Calculated properties

P21/c-HfO2, coherent with the (011) plane of the polar phase at +3% biaxial strain, in its own most stable orientation
functional: r2SCAN+rVV10
effective coordination number of hafnium: 6.8
mean Hf bond length: 2.130 angstrom
effective coordination number of oxygen: 3.4
mean O bond length: 2.127 angstrom

P21/c-Hf0.5Zr0.5O2, Hf16Zr16O64 SQS supercell, one configuration, matched to the polar phase's (011) plane at +3% biaxial strain, own lowest-energy orientation
functional: r2SCAN+rVV10
effective coordination number of hafnium: 6.8
mean Hf bond length: 2.132 angstrom
effective coordination number of zirconium: 6.7
mean Zr bond length: 2.144 angstrom
effective coordination number of oxygen: 3.4
mean O bond length: 2.135 angstrom